Calculated properties

At the rev-vdW-DF2 level, the NO adsorbate layer on the mixed Mo–Si termination of tetragonal MoSi2(110) (simulation cell of 1.25 nm² in the surface plane) (remark: the surface itself rearranges) shows a work function (12.0 per nm²) of 5.96 eV and a mean Bader charge per adsorbate (12.0 per nm²) of -0.77 e.
At the r2SCAN+rVV10 level, one Pt atom on free-standing monolayer 1T-TiS2 with two S vacancies, one in each face and as close as they can be (where it lands, in a periodic sheet of 46 atoms) shows a work function (on the atom's side) of 5.54 eV.
At the r2SCAN+rVV10 level, initially clean NiSi(010) (Pnma setting, b the shortest axis) after adsorption of 0.9 Cl/nm² (lateral cell area of 1.13 nm²) (remark: the starting surface has a lower form) shows a work function of 4.94 eV and a change in work function from the unmodified surface of 0.16 eV.
According to r2SCAN+rVV10, one Al atom on free-standing graphene with a single C vacancy under 6% biaxial tensile strain (adsorbed state, 71-atom supercell of the sheet) has a work function (on the atom's side) of 4.83 eV.
According to rev-vdW-DF2, surface-bound CO on the (211) facet of rhodium (simulation cell of 1.07 nm² in the surface plane) (remark: a forced packing, past saturation) has a work function (16.9 per nm²) of 6.84 eV and a mean Bader charge per adsorbate (16.9 per nm²) of -0.15 e.
At the r2SCAN+rVV10 level, Au grown pseudomorphically on Rh(100) (1 ML) shows a work function of 5.27 eV, a shortest distance from the first layer to substrate Rh of 2.85 Å, a Bader charge per atom of the first layer of -0.11 e, a magnitude of the top layer's Hirshfeld spin moment per atom of 0.00 μB and a top layer's d-band centre relative to the Fermi level of -3.74 eV.
According to r2SCAN+rVV10, a full inhibitor layer of 3-hexyne (bound by hexyne → C6H9* + ½ H2) on clean (110) surface of molybdenum (1.54 nm² periodic slab, molecular surface concentration 3.3 nm⁻²) has a work function of 3.37 eV.
At the rev-vdW-DF2//r2SCAN+rVV10 level, initially bare Cu(100), after adsorbing 3.9 I per nm² (1.01 nm² cell) (remark: r2SCAN+rVV10 missed its lab check on level shifts) shows a work function of 4.57 eV and a change in work function from the unmodified surface of -0.19 eV.
According to r2SCAN+rVV10, Al grown pseudomorphically on Pt(100) (1 ML) has a work function of 4.91 eV, a shortest distance from the first layer to substrate Pt of 2.57 Å, a Bader charge per atom of the first layer of 1.43 e and a magnitude of the top layer's Hirshfeld spin moment per atom of 0.01 μB.
According to r2SCAN, a free-standing 1.17 nm thick (001) film of TaAs (I41md, No. 109) (8-atomic-layer slab, asymmetrically terminated, topmost layer Ta) (remark: this method missed its lab check on elements' work functions; magnetic here, unlike the bulk, perhaps spuriously) has a work function (mean of the top and bottom faces) of 4.63 eV.
At the rev-vdW-DF2 level, an adlayer of atomic Sc on Sc/Si-terminated ScSi(010) (axes c < a < b) (simulation cell of 1.16 nm² in the surface plane) (remark: lies above a mixture of thinner and denser layers in rev-vdW-DF2; the program warned about an electronic state) shows a work function (5.2 per nm²) of 2.99 eV, a mean Bader charge per adsorbate (5.2 per nm²) of 0.29 e, a work function (7.7 per nm²) of 3.14 eV and a mean Bader charge per adsorbate (7.7 per nm²) of 0.27 e.
At the r2SCAN+rVV10 level, a vanadium film strained to the in-plane lattice constant of bare TiN(100) (3 ML coverage) shows a work function of 3.82 eV, a shortest distance from the first layer to substrate N of 1.97 Å, a Bader charge per atom of the first layer of 0.26 e, a magnitude of the top layer's Hirshfeld spin moment per atom of 0.95 μB and a top layer's d-band centre relative to the Fermi level of 0.65 eV.
At the rev-vdW-DF2 level, surface-bound CN on the (110) facet of tungsten (simulation cell of 1.14 nm² in the surface plane) shows a work function (3.5 per nm²) of 5.08 eV, a mean Bader charge per adsorbate (3.5 per nm²) of -1.46 e, a work function (4.4 per nm²) of 5.12 eV, a mean Bader charge per adsorbate (4.4 per nm²) of -1.41 e, a work function (5.3 per nm²) of 5.16 eV and a mean Bader charge per adsorbate (5.3 per nm²) of -1.38 e.
According to rev-vdW-DF2//r2SCAN+rVV10, initially bare CoSi2(111), ending in a Si-Co-Si trilayer, after adsorbing 24.6 F per nm² (lateral cell area of 1.10 nm²) (remark: a rebuilt layer, which a real surface needn't reach) has a work function of 7.03 eV and a change in work function from the unmodified surface of 1.73 eV.
At the rev-vdW-DF2 level, a layer of adsorbed SiH on Si-terminated ZrSi2(021) (lattice parameters c < a < b) (simulation cell of 0.92 nm² in the surface plane) (remark: lies above a mixture of thinner and denser layers in rev-vdW-DF2) shows a work function (4.4 per nm²) of 4.55 eV and a mean Bader charge per adsorbate (4.4 per nm²) of -0.16 e.
According to r2SCAN, a free-standing 1.02 nm thick (100) film of Al3Sc (Pm-3m) (5 atomic layers, both faces Al-terminated, with 6 O atoms/nm² adsorbed in an ordered layer on the top face) (remark: this method missed its lab check on elements' work functions) has a work function (mean of the top and bottom faces) of 4.71 eV.
According to rev-vdW-DF2, an adlayer of SiF on Si-terminated MnP-type RhSi(011) (axes b < a < c) (1.58 nm² cell) has a work function (0.6 per nm²) of 4.98 eV, a mean Bader charge per adsorbate (0.6 per nm²) of 0.35 e, a work function (2.5 per nm²) of 5.23 eV, a mean Bader charge per adsorbate (2.5 per nm²) of 0.37 e, a work function (5.1 per nm²) of 5.59 eV and a mean Bader charge per adsorbate (5.1 per nm²) of 0.36 e.
According to rev-vdW-DF2//r2SCAN+rVV10, Br-adsorbed TiN(100) (θ = 5.6 Br/nm², initially adsorbate-free surface) (lateral cell area of 0.71 nm²) has a work function of 5.83 eV and a change in work function from the unmodified surface of 2.64 eV.
According to rev-vdW-DF2, layer of Al adatoms on the (111) surface of Ni (simulation cell of 0.85 nm² in the surface plane) has a work function (1.2 per nm²) of 4.85 eV, a mean Bader charge per adsorbate (1.2 per nm²) of 1.00 e, a work function (9.4 per nm²) of 4.63 eV, a mean Bader charge per adsorbate (9.4 per nm²) of 0.85 e, a work function (11.8 per nm²) of 4.64 eV and a mean Bader charge per adsorbate (11.8 per nm²) of 0.73 e.
At the r2SCAN on rescaled PBEsol geometries level, a free-standing 0.45 nm thick (111) film of Pt (Fm-3m, No. 225) (2 monolayers) (remark: this method missed its lab check on elements' work functions) shows a work function of 5.66 eV.
At the PBEsol on rescaled r2SCAN geometries level, a free-standing 0.66 nm diameter [110] nanowire of Al (Fm-3m, No. 225) (6-atom repeat unit) (remark: this method missed its lab check on elements' work functions) shows a work function of 4.38 eV.
According to RPBE on rescaled r2SCAN geometries, a free-standing 0.72 nm thick (0001) film of TaN (P-6m2, No. 187) (5 atomic layers, symmetric Ta termination) (remark: this method missed its lab check on elements' work functions) has a work function of 4.97 eV.
At the r2SCAN+rVV10 level, pseudomorphic Os on Ru(0001) (1 monolayer) shows a work function of 5.49 eV, a shortest distance from the first layer to substrate Ru of 2.59 Å, a Bader charge per atom of the first layer of -0.09 e, a magnitude of the top layer's Hirshfeld spin moment per atom of 0.00 μB and a top layer's d-band centre relative to the Fermi level of -1.76 eV.
At the PBEsol on rescaled r2SCAN geometries level, a free-standing 4.04 nm thick (100) film of Ir (Fm-3m, No. 225) (21 monolayers) (remark: this method missed its lab check on elements' work functions) shows a work function of 5.68 eV.
According to r2SCAN+rVV10, a pseudomorphic Ag overlayer on bare WC(0001)-W (2 ML coverage) has a work function of 4.32 eV, a shortest distance from the first layer to substrate W of 2.88 Å, a Bader charge per atom of the first layer of -0.17 e, a magnitude of the top layer's Hirshfeld spin moment per atom of 0.00 μB and a top layer's d-band centre relative to the Fermi level of -4.48 eV.
According to PBEsol on rescaled r2SCAN geometries, a free-standing 1.27 nm thick (111) film of CoSi (P213) (20 atomic layers, unlike faces with the top one Co-terminated and cut 0.71 Å above the next Si layer) (remark: this method missed its lab check on elements' work functions) has a work function (mean of the top and bottom faces) of 4.91 eV.
According to rev-vdW-DF2, an adlayer of SiF on Ni-terminated δ-Ni2Si(100) (axes b < a < c) (1.05 nm² cell) has a work function (1.0 per nm²) of 5.36 eV, a mean Bader charge per adsorbate (1.0 per nm²) of 0.14 e, a work function (3.8 per nm²) of 5.62 eV, a mean Bader charge per adsorbate (3.8 per nm²) of 0.40 e, a work function (5.7 per nm²) of 6.00 eV and a mean Bader charge per adsorbate (5.7 per nm²) of 0.28 e.
At the RPBE on rescaled r2SCAN geometries level, a free-standing 4.1 nm thick (0001) film of Os (P63/mmc, No. 194) (19 monolayers) (remark: this method missed its lab check on elements' work functions) shows a work function of 5.15 eV.
According to PBEsol on rescaled r2SCAN geometries, a free-standing 0.46 nm diameter [10-10] nanowire of WC (P-6m2) (8 atoms per repeat, as W4C4) (remark: this method missed its lab check on elements' work functions; partly reconstructed from the ideal cut; counted from a Fermi level inside its gap) has a work function of 5.04 eV.
At the rev-vdW-DF2 level, CN-covered Al-terminated γ-TiAl(110) (simulation cell of 1.37 nm² in the surface plane) (remark: the surface itself rearranges; lies above a mixture of thinner and denser layers in rev-vdW-DF2) shows a work function (5.8 per nm²) of 4.31 eV, a mean Bader charge per adsorbate (5.8 per nm²) of -2.87 e, a work function (7.3 per nm²) of 4.37 eV and a mean Bader charge per adsorbate (7.3 per nm²) of -2.96 e.
At the rev-vdW-DF2 level, an adlayer of atomic I on Si-terminated PtSi(011) (axes b < a < c) (1.58 nm² cell) shows a work function (0.6 per nm²) of 5.08 eV, a mean Bader charge per adsorbate (0.6 per nm²) of -0.43 e, a work function (2.5 per nm²) of 5.06 eV, a mean Bader charge per adsorbate (2.5 per nm²) of -0.42 e, a work function (3.8 per nm²) of 5.04 eV and a mean Bader charge per adsorbate (3.8 per nm²) of -0.42 e.
According to r2SCAN+rVV10, one Pt atom on free-standing graphene with a divacancy whose 4 rim atoms are replaced by O (where it lands, in a periodic sheet of 70 atoms) has a work function (on the atom's side) of 4.10 eV.